Calculated properties

| Compound | Theory | Remark | Formation energy (against Al(s), CH4(g), HF(g) and H2(g)) [eV] |
|---|---|---|---|
| Al(CH3)F on Al-terminated ZrAl3(110) with the ZrAl₃-type (D0₂₃) structure | RPBE//rev-vdW-DF2 | the same calculation in rev-vdW-DF2 missed its lab check | -1.42 |